Calculated properties

formula  symmetry  system  theory  remark  E_vac − E_F [eV]
2H-lanthanum dibromide  -  free-standing 2D crystal, 4-layer  PBE+D3(BJ)  -  4.05
ordered PtGe0.5Si0.5  Pmc2_1, No. 26  (010) surface, 18.0 Å thick film  GGA-PBEsol  -  4.70
IrCo2  Immm, No. 71  (100) surface, 3.9 Å thick film  revPBE  doubtful  4.52
PdTa2S3Se3  -  Bi dopant on a Se site (Bi_Se) (site 1 of 3) in a sheet, 1 out of 9  LDA  doubtful  5.55